amorphous InGaZnO4 of low density (5.53 g/cm³), O atom (neighbours Zn at 1.88 Å (which has 3 O), Ga at 1.89 Å (4 O), Zn at 2.07 Å (4 O), Zn at 2.09 Å (4 O); 2.21 Å from the defect) at an O vacancy (charge +2; the missing O was bonded to 2 Ga and 3 Zn; nearest metals Zn at 2.1 Å, Ga at 2.2 Å, Zn at 2.4 Å, Zn at 2.4 Å and Ga at 2.8 Å); LAK with a full core hole on r2SCAN geometries (remark: such values missed their lab check; a learned potential made the glass; includes a lasting rearrangement of the glass); defect-induced shift of the same atom's O K-edge onset 0.10 eV; ΔE_centroid (O K-edge XAS, relative to the same atom without the defect) -0.28 eV